Calculated properties

Q: What does GGA-PBEsol give for lithium incorporated on the palladium sublattice (Li_Pd) in MgCu2-type BaPd2 (1 in 16) (remark: doubtful)?
A: The density of states within about 0.4 eV of the Fermi level is 0.325 states/eV per atom.

Task: estimate the GGA-PBEsol result for BaPtP (P213).
Answer: density of states within about 0.4 eV of the Fermi level 0.399 states/eV per atom

Task: estimate the rVV10 result for Mo3ReTe8 (Pmm2).
Answer: density of states within about 0.4 eV of the Fermi level 0.257 states/eV per atom

Task: estimate the GGA-PBEsol result for the neutral thallium vacancy (V_Tl) (next to 2 In, 6 Tl and 4 Y) in Y2Tl5In (#139) (32-atom cell).
Answer: density of states within about 0.4 eV of the Fermi level 0.542 states/eV per atom

Q: What does GGA-PBEsol give for gallium incorporated on the silicon sublattice (Ga_Si) (next to 3 Mo, 5 Si and 2 W) in WMoSi4 (#74) (1 in 24) (remark: doubtful)?
A: The density of states within about 0.4 eV of the Fermi level is 0.152 states/eV per atom.

Task: estimate the AM05 result for Mo substituting for Nb in HfNbC2 (R-3m) (1 in 7).
Answer: density of states within about 0.4 eV of the Fermi level 0.320 states/eV per atom

Q: What does GGA-PBEsol give for the neutral oxygen vacancy (V_O) (site 1 of 4) in Ba2LaCu2TlO7 (#25) (26-atom cell)?
A: The density of states within about 0.4 eV of the Fermi level is 0.130 states/eV per atom.

Task: estimate the GGA-PBE result for Hf substituting for Ti (site 2 of 2) in ZrTi3Si8 (Cm) (1 in 6).
Answer: density of states within about 0.4 eV of the Fermi level 0.278 states/eV per atom

Task: estimate the LDA result for HfTa2ZrSi4 (#25) (under +2% of biaxial strain in the (001) plane ({10-10} on the underlying hexagonal axes)).
Answer: density of states within about 0.4 eV of the Fermi level 0.476 states/eV per atom

Task: estimate the GGA-PBE result for a neutral Au vacancy (site 2 of 3) in AgCuAu3Sn3 (Pm) (32-atom cell).
Answer: density of states within about 0.4 eV of the Fermi level 0.451 states/eV per atom

Task: estimate the GGA-PBEsol result for cesium incorporated on the rubidium sublattice (Cs_Rb) in RbAgF3 (#140) (1 in 6).
Answer: density of states within about 0.4 eV of the Fermi level 0.264 states/eV per atom

Q: What does GGA-PBE give for a neutral Si vacancy (site 1 of 7) in W2Mo2GeSi7 (Pm) (24-atom cell)?
A: The density of states within about 0.4 eV of the Fermi level is 0.371 states/eV per atom.

Task: estimate the LDA result for Ni6InAs (#123).
Answer: density of states within about 0.4 eV of the Fermi level 0.696 states/eV per atom

Task: estimate the SCAN result for Cu substituting for Fe in NaFeAs (P4/nmm) (25% Cu) (remark: doubtful: the cells may be in different spin or electronic states, so their differences needn't come from the stated change).
Answer: density of states within about 0.4 eV of the Fermi level 0.335 states/eV per atom, spin polarisation near the Fermi level 7.06 %, net spin moment of the cell 9.027 μB and largest spin moment on one atom 2.885 μB

Q: What does r²SCAN give for InLiO (#123)?
A: The density of states within about 0.4 eV of the Fermi level is 0.140 states/eV per atom.

Q: What does GGA-PBEsol give for CoCuFe4O8 (#216)?
A: The density of states within about 0.4 eV of the Fermi level is 0.783 states/eV per atom, the spin polarisation near the Fermi level is -87.06 %, the largest spin moment on one atom is 2.179 μB and the energy of mixing from CuFe2O4 and CoFe2O4 in the I41/amd structure is -6.511 meV/atom.

Task: estimate the GGA-PBE result for FeNiO2 (#123) (remark: doubtful).
Answer: density of states within about 0.4 eV of the Fermi level 0.904 states/eV per atom and spin polarisation near the Fermi level -76.40 %

Task: estimate the r2SCAN+rVV10 result for arsenic incorporated on the indium sublattice (As_In) (site 2 of 2) in AuSn2In2 (#21) (25% As).
Answer: density of states within about 0.4 eV of the Fermi level 0.388 states/eV per atom

Task: estimate the r2SCAN+SOC result for bismuth incorporated on the tantalum sublattice (Bi_Ta) in TaNbN2 (#187) (1 in 9).
Answer: density of states within about 0.4 eV of the Fermi level 0.172 states/eV per atom

Q: What does GGA-PBE give for InAg3O2 (#51)?
A: The density of states within about 0.4 eV of the Fermi level is 0.170 states/eV per atom.

Q: What does GGA-PBEsol give for the neutral tantalum vacancy (V_Ta) (next to 1 C and 5 N) in Ta3Nb3C2N4 (#8) (36-atom cell)?
A: The density of states within about 0.4 eV of the Fermi level is 0.331 states/eV per atom.

Q: What does GGA-PBEsol give for Mg substituting for Ga (next to 3 P and 1 Sb) in Ga2PSb (P3m1) (1 in 18)?
A: The density of states within about 0.4 eV of the Fermi level is 0.107 states/eV per atom.

Task: estimate the GGA-PBEsol result for the neutral titanium vacancy (V_Ti) (next to 4 C and 2 N) in Ti2ZrCN2 (#107) (30-atom cell).
Answer: density of states within about 0.4 eV of the Fermi level 0.279 states/eV per atom

Q: What does GGA-PBEsol give for arsenic incorporated on the germanium sublattice (As_Ge) in Ti2SiGe (#47) (1 in 8)?
A: The density of states within about 0.4 eV of the Fermi level is 0.638 states/eV per atom.

Task: estimate the GGA-PBE result for a neutral Si-on-C antisite in Si3CGe2 (P3m1) (24-atom cell).
Answer: density of states within about 0.4 eV of the Fermi level 0.113 states/eV per atom

Q: What does AM05 give for HfVO4 (#7)?
A: The density of states within about 0.4 eV of the Fermi level is 0.379 states/eV per atom, the spin polarisation near the Fermi level is 96.00 % and the largest spin moment on one atom is 0.756 μB.

Q: What does GGA-PBE give for the neutral nitrogen vacancy (V_N) in HfZrN2 (#187) (36-atom cell)?
A: The density of states within about 0.4 eV of the Fermi level is 0.287 states/eV per atom.

Task: estimate the revTPSS result for NbMoSSe3 (#156) (remark: doubtful).
Answer: density of states within about 0.4 eV of the Fermi level 0.402 states/eV per atom

Task: estimate the GGA-PBEsol result for ZrWC (P3m1).
Answer: density of states within about 0.4 eV of the Fermi level 0.569 states/eV per atom

Q: What does MS2 give for the neutral carbon vacancy (V_C) in GeSiCSn (#186) (32-atom cell)?
A: The density of states within about 0.4 eV of the Fermi level is 0.125 states/eV per atom.

Task: estimate the GGA-PBE result for Ge2Sn (#164).
Answer: density of states within about 0.4 eV of the Fermi level 0.165 states/eV per atom

Q: What does GGA-PBEsol give for bismuth incorporated on the tin sublattice (Bi_Sn) (site 1 of 2) in Au3Ag3Sn2 (#187) (25% Bi) (remark: doubtful)?
A: The density of states within about 0.4 eV of the Fermi level is 0.278 states/eV per atom.